Task: estimate the DFT (PBEsol) result for randomly distributed Si vacancies in cobalt monosilicide (P213) (12% Si-site defects, equivalent to 6.2 in every 100 lattice sites, spins initialized ferromagnetically) (remark: not fully relaxed).
Answer: density 6.74 g/cm³ and volume change from the perfect crystal with as many sites (uncertain by 0.5 points or more) -2.4 %

Q: What does PBEsol on r²SCAN geometries give for platinum at the silicon position (PtSi) in rhodium monosilicide (Pnma) (remark: not checked against measurements)?
A: The solution energy (against bulk Pt and bulk Si) is 3.17 eV.

Task: estimate the r2SCAN meta-GGA result for a Si dangling bond (backed by two N and one O) with added S near the interface of SiO2 on Si3N4 (0.7 Å into the a-Si3N4 from interface 2) (remark: one site in one model; a lower structure may be missing; the same calculation in HSE06 missed its lab check).
Answer: transition level above valence band of amorphous Si3N4 (0/-1) 1.16 eV

Q: What does RPBE give for diffusive transport of fluorine in the bulk of ruthenium (remark: the same calculation in r2SCAN missed its lab check)?
A: The energy of the substitutional F above the most stable state of F there is 0.00 eV and the energy of the interstitial F above the most stable state of F there is 1.50 eV.

Q: What does PBEsol on HSE06 geometries give for F on O's site next to Mg on Zr's site in monoclinic ZrO2 (P21/c) (charge 0, spin 1/2, on the O site with 3 Zr at a mean 2.09 Å, about C1 symmetry, nucleus: Zr with 7 O at 2.05 to 2.25 Å, 2.25 Å from the atom with the most spin) (remark: this charge is never the stable one; the isotropic part lacks core polarization)?
A: The axial ⁹¹Zr hyperfine coupling b (A∥ = a + 2b) is 0.19 MHz.

Q: What does r2SCAN meta-GGA give for P trapped at a vacancy of Ir in IrSi (Pnma) (P next to 5 Ir, one Si atom moved from its own site to a site of Ir)?
A: The shortest P-Ir distance is 2.30 Å and the distance of P from the nearest ideal Si site (a vacated one) is 0.37 Å.

Task: estimate the optB88-vdW//rev-vdW-DF2 result for CH3CH2I(ads) → CH2CH2I(ads) + H(ads) on Rh(111) at a Cl precoverage of 6.0 nm⁻² (surface cell area 1.01 nm²) (remark: not checked against measurements).
Answer: reaction energy (each species adsorbed separately) 0.70 eV

Task: estimate the LAK on r²SCAN geometries result for 4H-SiC (P63mc) with Ti on 2.78% of the C sites (1.3×10²¹ cm⁻³) (periodic array of neutral dopants, site beside 4 Si (quasi-cubic), at the undoped r2SCAN lattice, site symmetry m, no spin-orbit coupling) (remark: not checked against measurements).
Answer: calculated mean energy of the lowest Ti d level in the gap (above the valence band edge) 1.25 eV, calculated bottom of the lowest Ti d level in the gap (above the valence band edge) 0.99 eV, calculated top of the lowest Ti d level in the gap (above the valence band edge) 1.50 eV, filling of the lowest Ti d level in the gap 100 % and share on Ti of the lowest Ti d level in the gap 46 %